C$_{4}$H$_{5}$Br$_{3}$O$_{3}$ (space group #2), external pressure of 6 GPa by r2SCAN+D3(BJ)-ATM+SOC -> electron effective mass 1.13 m₀
CaSe2 (space group Pna21) by mBJ -> electron effective mass 0.66 m₀
strontium indium oxide (SrIn$_{2}$O$_{4}$) (space group #40) by PBEsol -> electron effective mass 0.30 m₀
Hf$_{3}$SiO$_{8}$ (space group #121) by vdW-DF (remark: doubtful) -> electron effective mass 1.62 m₀
cubic double perovskite PSN by MS0 -> electron effective mass 0.28 m₀
Hg$_{2}$CdMgTe$_{4}$ (space group #121) by HSE06 -> electron effective mass 0.08 m₀
Sn$_{3}$As$_{4}$ (space group #215) by LDA -> electron effective mass 0.25 m₀
lanthanum(III) fluoride (LaF$_{3}$) (space group #194) by HSE06 -> electron effective mass 3.65 m₀
ZnPb$_{3}$S$_{4}$ (space group #25) by PBEsol (remark: doubtful: the gap is so narrow that the bands may be inverted) -> electron effective mass 0.17 m₀
Cd$_{4}$Mg$_{4}$S$_{7}$Se (space group #156), cell parameters taken from Mg$_{4}$Zn$_{4}$S$_{7}$Se by PBEsol -> electron effective mass 0.20 m₀
Mo$_{2}$W$_{2}$SSe$_{7}$ (space group #156), ε$_{biax}$ = +1% in the (0001) plane by r2SCAN+rVV10 -> electron effective mass 0.64 m₀
C6H22Br4N2Sn (space group P-1), at 2 GPa by vdW-DF-cx -> electron effective mass 1.18 m₀
magnesium telluride (MgTe) (space group #216) by MGGAC -> electron effective mass 0.39 m₀
Al$_{3}$GaBN$_{5}$ (space group #160) by r2SCAN -> electron effective mass 0.41 m₀
TaNbN2 (space group Imm2), -2% biaxial strain in the (001) plane by vdW-DF2 -> electron effective mass 0.47 m₀
C$_{50}$H$_{48}$N$_{6}$Se$_{2}$ (space group #2) by HSE06+D3(BJ) (remark: doubtful) -> electron effective mass 2.25 m₀
Sn$_{2}$BO$_{3}$Br (space group #150) by PBEsol (remark: doubtful) -> electron effective mass 0.89 m₀
CaSbAsO$_{6}$ (space group #149) by LMBJ -> electron effective mass 0.62 m₀
InScS$_{2}$ (space group #194) by HSE06 -> electron effective mass 0.40 m₀
AlInIr$_{2}$Ti$_{2}$Mg$_{2}$ (space group #115), ε$_{biax}$ = +0.5% in the (001) plane by WC (remark: doubtful) -> electron effective mass 1.00 m₀
LiCd2InSe4 (space group I-42m), +3% biaxial strain in the (001) plane, other dimensions held by HSE06 -> electron effective mass 0.17 m₀
Cd$_{3}$PbS$_{4}$ (space group #6), ε$_{biax}$ = +2.25% in the (001) plane by r2SCAN -> electron effective mass 0.31 m₀
MnGeO$_{2}$ (space group #36), ε$_{biax}$ = +2% in the (010) plane by r2SCAN+rVV10 -> electron effective mass 0.49 m₀
AgRbSn2O3 (space group R-3m) by PBEsol (remark: doubtful) -> electron effective mass 0.80 m₀
HfBi$_{2}$BaO$_{6}$ (space group #146) by mBJ -> electron effective mass 1.01 m₀
CdPb$_{4}$Se$_{2}$Te$_{3}$ (space group #160) by HSE06 -> electron effective mass 0.54 m₀
SNF$_{3}$ (space group #62), external pressure of 6 GPa by r2SCAN -> electron effective mass 0.73 m₀
FeLa$_{2}$LiO$_{6}$ (space group #148), ε$_{biax}$ = -2% in the (11$\bar{2}$0) plane by PBEsol (remark: not the ground state; doubtful) -> electron effective mass 1.07 m₀
AlMg$_{2}$NaSeS$_{3}$ (space group #8), ε$_{biax}$ = -1% in the (010) plane by PBEsol -> electron effective mass 0.25 m₀
HfGeSi$_{4}$N$_{8}$ (space group #6) by r2SCAN (remark: doubtful) -> electron effective mass 0.81 m₀
As$_{2}$SnTeSe$_{4}$ (space group #1), cell parameters taken from Sb$_{2}$SnTeSe$_{4}$ by OFR2 (remark: doubtful) -> electron effective mass 0.79 m₀
C$_{4}$H$_{5}$F$_{3}$O$_{3}$ (space group #2), external pressure of 6 GPa by r2SCAN+D3(BJ)-ATM+SOC (remark: doubtful) -> electron effective mass 4.41 m₀